Computed values

At the r²SCANh level, MgK2SiTeSe3 in Cm shows an onset of strong absorption (10 per μm) of 3.986 eV, a reflectance at 589 nm of 17.37 %, a refractive index at 589 nm of 2.429, an extinction coefficient at 589 nm of 0.000, a refractive index at 193 nm of 2.397 and an extinction coefficient at 193 nm of 1.835. At the HSEsol level, RbKNaSb in P63mc shows an onset of strong absorption (10 per μm) of 1.966 eV, a reflectance at 589 nm of 32.87 %, a refractive index at 589 nm of 3.449, an extinction coefficient at 589 nm of 0.870, a refractive index at 193 nm of 0.805 and an extinction coefficient at 193 nm of 0.853. According to r2SCAN, ordered Li2Sn0.5Si0.5S3 in P1 (+4.5% uniaxial strain along [100]) has an onset of strong absorption (10 per μm) of 3.025 eV, a reflectance at 589 nm of 16.05 %, a refractive index at 589 nm of 2.337, an extinction coefficient at 589 nm of 0.000, a refractive index at 193 nm of 2.414 and an extinction coefficient at 193 nm of 1.230. According to PBEsol, LuMoN3 in Ama2 has an onset of strong absorption (10 per μm) of 1.788 eV, a reflectance at 589 nm of 33.43 %, a refractive index at 589 nm of 3.574, an extinction coefficient at 589 nm of 0.745, a refractive index at 193 nm of 2.013 and an extinction coefficient at 193 nm of 1.793. According to r²SCAN+rVV10, AgBC4N4 in P-43m (-0.8% biaxial strain in the (001) plane) has an onset of strong absorption (10 per μm) of 4.661 eV, a reflectance at 589 nm of 6.212 %, a refractive index at 589 nm of 1.664, an extinction coefficient at 589 nm of 0.000, a refractive index at 193 nm of 1.608 and an extinction coefficient at 193 nm of 0.007. According to PBE0-1/3, YLuAl2O6 in P-3m1 has an onset of strong absorption (10 per μm) of 8.234 eV, a reflectance at 589 nm of 7.645 %, a refractive index at 589 nm of 1.764, an extinction coefficient at 589 nm of 0.000, a refractive index at 193 nm of 1.952 and an extinction coefficient at 193 nm of 0.000. According to HSE06, Ba3ZnAs2O in P4/mmm (at 2 GPa) has an onset of strong absorption (10 per μm) of 2.269 eV, a reflectance at 589 nm of 23.03 %, a refractive index at 589 nm of 2.790, an extinction coefficient at 589 nm of 0.369, a refractive index at 193 nm of 1.790 and an extinction coefficient at 193 nm of 1.532. According to rev-vdW-DF2, BNH5I in Cmc21 has an onset of strong absorption (10 per μm) of 4.820 eV, a reflectance at 589 nm of 10.14 %, a refractive index at 589 nm of 1.935, an extinction coefficient at 589 nm of 0.000, a refractive index at 193 nm of 2.808 and an extinction coefficient at 193 nm of 1.446. At the HSE06 level, CdSO4 in C2/c shows an onset of strong absorption (10 per μm) of 6.807 eV, a reflectance at 589 nm of 6.352 %, a refractive index at 589 nm of 1.674, an extinction coefficient at 589 nm of 0.000, a refractive index at 193 nm of 1.995 and an extinction coefficient at 193 nm of 0.044. According to mBJ, Mg3BN3 in P4/mmm (-2% biaxial strain in the (001) plane) has an onset of strong absorption (10 per μm) of 4.433 eV, a reflectance at 589 nm of 12.13 %, a refractive index at 589 nm of 2.066, an extinction coefficient at 589 nm of 0.064, a refractive index at 193 nm of 2.258 and an extinction coefficient at 193 nm of 0.456. At the HSE06 level, Sn2MgO3 in Pmn21 (+2% biaxial strain in the (001) plane, other dimensions held) shows an onset of strong absorption (10 per μm) of 2.571 eV, a reflectance at 589 nm of 18.84 %, a refractive index at 589 nm of 2.534, an extinction coefficient at 589 nm of 0.000, a refractive index at 193 nm of 1.711 and an extinction coefficient at 193 nm of 0.863. According to PBEsol, FrNa2LiCu2P2 in C2/m (at 4 GPa) has an onset of strong absorption (10 per μm) of 1.234 eV, a reflectance at 589 nm of 35.38 %, a refractive index at 589 nm of 3.492, an extinction coefficient at 589 nm of 1.199, a refractive index at 193 nm of 1.256 and an extinction coefficient at 193 nm of 1.335. According to PBEsol, BaAg2SiS3Se in P1 has an onset of strong absorption (10 per μm) of 2.501 eV, a reflectance at 589 nm of 27.57 %, a refractive index at 589 nm of 3.208, an extinction coefficient at 589 nm of 0.095, a refractive index at 193 nm of 2.021 and an extinction coefficient at 193 nm of 1.835. At the PBEsol level, Be4MgTe5 in I-4m2 (on the lattice of Be4CdTe5) shows an onset of strong absorption (10 per μm) of 3.348 eV, a reflectance at 589 nm of 25.66 %, a refractive index at 589 nm of 3.053, an extinction coefficient at 589 nm of 0.002, a refractive index at 193 nm of 1.201 and an extinction coefficient at 193 nm of 2.666. According to mTASK, CaCu2TiS4 in I222 (at 3 GPa) (remark: doubtful: so small a gap may close between the k-points) has an onset of strong absorption (10 per μm) of 1.431 eV, a reflectance at 589 nm of 28.26 %, a refractive index at 589 nm of 3.020, an extinction coefficient at 589 nm of 0.824, a refractive index at 193 nm of 1.798 and an extinction coefficient at 193 nm of 1.403. According to PBEsol, wurtzite-derived Mg2PN3 has an onset of strong absorption (10 per μm) of 4.931 eV, a reflectance at 589 nm of 13.62 %, a refractive index at 589 nm of 2.170, an extinction coefficient at 589 nm of 0.000, a refractive index at 193 nm of 2.585 and an extinction coefficient at 193 nm of 0.934. According to SG4, Sr3GeO in Pnma (remark: doubtful) has an onset of strong absorption (10 per μm) of 0.649 eV. According to PBEsol, GeHfO3 in P4mm has an onset of strong absorption (10 per μm) of 3.255 eV, a reflectance at 589 nm of 21.50 %, a refractive index at 589 nm of 2.729, an extinction coefficient at 589 nm of 0.000 and an extinction coefficient at 193 nm of 1.851. According to Hartree-Fock, ordered CsTe0.75Se0.25 in Pm has an onset of strong absorption (10 per μm) of 7.841 eV, a reflectance at 589 nm of 7.089 %, a refractive index at 589 nm of 1.726, an extinction coefficient at 589 nm of 0.000, a refractive index at 193 nm of 1.952 and an extinction coefficient at 193 nm of 0.000. According to PBEsol, tetragonal WO3 in P4/ncc (+1.5% uniaxial strain along [001], other dimensions held) has an onset of strong absorption (10 per μm) of 1.917 eV, a refractive index at 589 nm of 3.043, a refractive index at 193 nm of 1.382 and an extinction coefficient at 193 nm of 0.974. In experiments on unstrained WO3 (P21/c), the refractive index is 2.3. At the HLE16 level, RbIBr6 in R-3m shows an onset of strong absorption (10 per μm) of 1.055 eV, a reflectance at 589 nm of 58.10 %, a refractive index at 589 nm of 1.201, an extinction coefficient at 589 nm of 2.573, a refractive index at 193 nm of 0.810 and an extinction coefficient at 193 nm of 0.474. At the HSE06 level, Cs2NaRhF6 in Fm-3m shows an onset of strong absorption (10 per μm) of 7.435 eV, a reflectance at 589 nm of 4.741 %, a refractive index at 589 nm of 1.557, an extinction coefficient at 589 nm of 0.000, a refractive index at 193 nm of 1.759 and an extinction coefficient at 193 nm of 0.000. At the GAM level, AgInOS in P21/c (on the lattice of AgGaOS) shows an onset of strong absorption (10 per μm) of 2.974 eV, a reflectance at 589 nm of 19.21 %, a refractive index at 589 nm of 2.526, an extinction coefficient at 589 nm of 0.271, a refractive index at 193 nm of 1.877 and an extinction coefficient at 193 nm of 1.331. At the RS-DDH level, KNiO6I in P312 (+1.2% uniaxial strain along [0001]) shows an onset of strong absorption (10 per μm) of 3.734 eV, a reflectance at 589 nm of 12.87 %, a refractive index at 589 nm of 2.119, an extinction coefficient at 589 nm of 0.000, a refractive index at 193 nm of 1.782 and an extinction coefficient at 193 nm of 0.885. According to rev-vdW-DF2, Sb2STe2 in P2/m (-2% uniaxial strain along [010]) has an onset of strong absorption (10 per μm) of 0.803 eV, a reflectance at 589 nm of 70.21 %, a refractive index at 589 nm of 4.299, an extinction coefficient at 589 nm of 5.444, a refractive index at 193 nm of 1.284 and an extinction coefficient at 193 nm of 1.440. At the r²SCANh level, SrTa2O6 in P4/mmm shows an onset of strong absorption (10 per μm) of 4.694 eV, a reflectance at 589 nm of 13.22 %, a refractive index at 589 nm of 2.143, an extinction coefficient at 589 nm of 0.000, a refractive index at 193 nm of 2.291 and an extinction coefficient at 193 nm of 1.115. According to HSE06, BaLu2PdO5 in P4/mbm has an onset of strong absorption (10 per μm) of 4.865 eV, a reflectance at 589 nm of 13.29 %, a refractive index at 589 nm of 2.147, an extinction coefficient at 589 nm of 0.000, a refractive index at 193 nm of 2.528 and an extinction coefficient at 193 nm of 0.875. According to r2SCAN, orthorhombic ZnSiN2 in Pna21 (+1.8% shear strain between [100] and [010]) has an onset of strong absorption (10 per μm) of 5.346 eV, a reflectance at 589 nm of 14.20 %, a refractive index at 589 nm of 2.209, an extinction coefficient at 589 nm of 0.000, a refractive index at 193 nm of 2.882 and an extinction coefficient at 193 nm of 0.857. As measured, ZnSiN2 (Pna21) has a refractive index of 2.179 (film, at 676.4 nm, in the basal plane, TE min guided mode, assumed to be n_x). According to evGW@r²SCAN, Sr3MoO6 in C2/m (at 10 GPa) has an onset of strong absorption (10 per μm) of 5.180 eV, a reflectance at 589 nm of 11.93 %, a refractive index at 589 nm of 2.055, an extinction coefficient at 589 nm of 0.000, a refractive index at 193 nm of 2.229 and an extinction coefficient at 193 nm of 1.456. At the LAK level, GeTiO3 in P4mm (on the lattice of GeZrO3) shows an onset of strong absorption (10 per μm) of 3.203 eV, a reflectance at 589 nm of 18.02 %, a refractive index at 589 nm of 2.475, an extinction coefficient at 589 nm of 0.000, a refractive index at 193 nm of 2.646 and an extinction coefficient at 193 nm of 1.703. At the HSE06 level, CsAgCdSe2 in I-4m2 shows an onset of strong absorption (10 per μm) of 3.087 eV, a reflectance at 589 nm of 19.45 %, a refractive index at 589 nm of 2.555, an extinction coefficient at 589 nm of 0.221, a refractive index at 193 nm of 2.269 and an extinction coefficient at 193 nm of 1.340. At the PBE0 level, LaScAl2O6 in P-3m1 (+1.5% uniaxial strain along [11-20]) shows an onset of strong absorption (10 per μm) of 6.358 eV, a reflectance at 589 nm of 9.182 %, a refractive index at 589 nm of 1.869, an extinction coefficient at 589 nm of 0.000, a refractive index at 193 nm of 2.343 and an extinction coefficient at 193 nm of 0.182.